* tetragonal Sr₄SbPO in I4mm: r²SCAN+rVV10 and r²SCAN highest longitudinal piezoelectric constant e 0.62 C m⁻², largest longitudinal piezoelectric modulus d 9.3 pC/N, highest piezoelectric d constant for shear deformation 9.6 pC/N, unsigned hydrostatic piezo coefficient dh 4.1 pC/N, maximum longitudinal piezoelectric voltage coefficient 72.0 mV m/N, largest squared electromechanical coupling coefficient for thickness vibration 3.7 %
* SrGe3Se4 in Pm: r²SCAN+rVV10 and r²SCAN highest longitudinal piezoelectric constant e 0.81 C m⁻², largest longitudinal piezoelectric modulus d 14.6 pC/N, highest piezoelectric d constant for shear deformation 28.7 pC/N, unsigned hydrostatic piezo coefficient dh 8.9 pC/N, maximum longitudinal piezoelectric voltage coefficient 54.5 mV m/N, largest squared electromechanical coupling coefficient for thickness vibration 3.5 %
* rhombohedral Ca₂BiSbO₆ in R3: r²SCAN highest longitudinal piezoelectric constant e 2.36 C m⁻², largest longitudinal piezoelectric modulus d 25.2 pC/N, highest piezoelectric d constant for shear deformation 23.8 pC/N, unsigned hydrostatic piezo coefficient dh 13.6 pC/N, maximum longitudinal piezoelectric voltage coefficient 104 mV m/N, largest squared electromechanical coupling coefficient for thickness vibration 18.4 %
* monoclinic Zn₂P₂S₇ in C2: r²SCAN highest longitudinal piezoelectric constant e 0.08 C m⁻², largest longitudinal piezoelectric modulus d 2.0 pC/N, highest piezoelectric d constant for shear deformation 7.1 pC/N, unsigned hydrostatic piezo coefficient dh 2.5 pC/N, maximum longitudinal piezoelectric voltage coefficient 29.3 mV m/N, largest squared electromechanical coupling coefficient for thickness vibration 0.2 %
* AgCuAl2O4 in P-6m2: r²SCAN highest longitudinal piezoelectric constant e 0.02 C m⁻², largest longitudinal piezoelectric modulus d 0.1 pC/N, highest piezoelectric d constant for shear deformation 0.1 pC/N, unsigned hydrostatic piezo coefficient dh 0.0 pC/N, maximum longitudinal piezoelectric voltage coefficient 0.7 mV m/N, largest squared electromechanical coupling coefficient for thickness vibration 0.0 %
* V4O5(AsO4)2 in P1: r²SCAN and HSE06 highest longitudinal piezoelectric constant e 0.68 C m⁻², largest longitudinal piezoelectric modulus d 4.5 pC/N, highest piezoelectric d constant for shear deformation 8.7 pC/N, unsigned hydrostatic piezo coefficient dh 2.8 pC/N, maximum longitudinal piezoelectric voltage coefficient 33.8 mV m/N, largest squared electromechanical coupling coefficient for thickness vibration 2.0 %
* hexagonal CsAlF₄ in P6̄2m: r²SCAN highest longitudinal piezoelectric constant e 0.06 C m⁻², largest longitudinal piezoelectric modulus d 1.5 pC/N, highest piezoelectric d constant for shear deformation 2.9 pC/N, unsigned hydrostatic piezo coefficient dh 0.0 pC/N, maximum longitudinal piezoelectric voltage coefficient 29.1 mV m/N, largest squared electromechanical coupling coefficient for thickness vibration 0.1 %
* tetragonal CrVAsO₆ in P4₂nm: r²SCAN+U and HSE06 highest longitudinal piezoelectric constant e 0.41 C m⁻², largest longitudinal piezoelectric modulus d 1.4 pC/N, highest piezoelectric d constant for shear deformation 3.3 pC/N, unsigned hydrostatic piezo coefficient dh 0.2 pC/N, maximum longitudinal piezoelectric voltage coefficient 9.6 mV m/N, largest squared electromechanical coupling coefficient for thickness vibration 0.2 %